* Cs2Ca2HfNb2O10 (P21/c): r2SCAN calculated E<sub>g</sub> (direct) 3.15 eV